Simulation summary

When Ag7 Al8 I1 Ni1 Te15 [P1] is calculated with DFT (r2SCAN), the modulus of rigidity (G) is 18 GPa and the Young's modulus of elasticity is 47 GPa.

We ran DFT (r2SCAN) on Mg1 O3 Th1(121) [Pnma] and found that its surface energy σ is 1.29 J/m2.

We ran DFT-PBEsol on O47 Rh1 Zr24(10-1) [P1] and found that its surface energy σ is 1.40 J/m2.

When C8 Cs1(0001) [P6/mmm] is calculated with r²SCAN+rVV10, the work function Φ is 2.12 eV.

When Al9 Ir3 Sc2 [C2/c] is calculated with DFT (r2SCAN), the √⟨v_F²⟩ is 4.54 10⁵ m/s, the plasma frequency along the a axis is 3.68 eV, the ħω_p,b is 3.81 eV and the ωp (E ∥ c) is 2.58 eV.

When the (111) surface of HfTaP2 [Pmmn] is calculated with DFT (r2SCAN), the surface energy σ is 1.50 J/m2.

We ran DFT-PBEsol on inverse perovskite La3InN and found that its modulus of rigidity (G) is 45 GPa and its Young's modulus of elasticity is 112 GPa.

We ran DFT (r2SCAN) on a neutral indium vacancy (VIn) in Ba1 In2 Pt1 [Cmcm] (In-rich) and found that its defect formation energy is 1.34 eV.

We ran r²SCAN+U on Cr1 O3 Pr1 [Pnma] and found that its bulk modulus K is 189 GPa.

We ran DFT (r2SCAN) on Hf8Ge15RuO48 [P1] and found that its net magnetic moment μ is 0.00 μB/atom.

When interstitial hydrogen (H_i) in Be1 Hg1 Te2 [P-4m2] is calculated with the study of a defect (r²SCAN+rVV10, against HSE06's band edges), the formation energy of the defect with the Fermi level at mid-gap, under growth conditions that favour it is 1.90 eV.

We ran DFT (r2SCAN) on Sb2 Sc5 Si2 [Cmce] and found that its theoretical density is 4.50 g/cm³, its energy above the convex hull of competing phases is -27 meV atom⁻¹, its energy of cohesion is 4.81 eV/atom and its DOS at the Fermi level is 0.72 per eV per atom.

When B1 Nb1 W2 [Cmcm] is calculated with DFT-PBEsol, the volume per atom is 13.4 Å^3/atom.

When Ti2TaB6 [R-3m] is calculated with DFT (r2SCAN), the bulk modulus K is 281 GPa.

When I1 O1 Y1 [P4/nmm] is calculated with DFT (r2SCAN), the ΔHf is -3.01 eV/atom.

When Cl2 Pt2 Sb2 Sr3 [R-3m] is calculated with r²SCAN+rVV10, the ΔHf is -1.62 eV/atom.